DFT results

one-shot HSE06 on r2SCAN+rVV10 orbitals and geometries run on free-standing Hf0.5Zr0.5O2 slab (parent phase: antipolar orthorhombic Pbca, orientation: (100), cation layers: 6), indexed on a 10.0 × 5.2 × 5.1 Å cell, Hf and Zr in alternate planes, at -3% biaxial strain, bare (remark: this method missed its lab check; it may have no barrier to the lower form; only metastable; the k-mesh can miss a band edge) finished: ionisation energy (from the bulk band edge, mean of both faces) = 8.89 eV
one-shot HSE06 on r2SCAN+rVV10 orbitals and geometries run on m-ZrO2 (-111) slab in vacuum (P21/c, 5 cation layers), with 1 × (3 O replaced by 2 N) on each face per 44 Å² cell (remark: this method missed its lab check; the k-mesh can miss a band edge) finished: ionisation energy (from the bulk band edge, mean of both faces) = 7.00 eV
r2SCAN+rVV10 run on freestanding (110)-oriented tetragonal HfO2 (P42/nmc) thin film with a thickness of 8 cation layers, indexed on a 3.6 × 3.6 × 5.2 Å cell, in-plane lattice relaxed, with areas as cut, bare (remark: not checked against measurements; the k-mesh can miss a band edge) finished: ionisation energy (mean of both faces) = 7.71 eV, electron affinity (mean of both faces) = 3.52 eV, theoretical band gap (counting any surface states) = 4.2 eV